First-principles data

SrCrO4 (strontium chromate) (Pnma, no. 62) by PET-OMAD-S (machine-learned potential) => Γ-point frequency of the computational cell's topmost phonon branch 997.4 1/cm
NiPdLa2Sb2 (P-6m2, no. 187) by AM05 => N(E) within ~0.2 eV of E_F 0.575 states/eV per atom
Ga2AuPd (P4/mmm, no. 123) by HSE03 => calculated band gap E_g 0.00 eV
CuRhNi2Al2 (Amm2) by HSE06 => N(E) within ~0.2 eV of E_F 0.328 states/eV per atom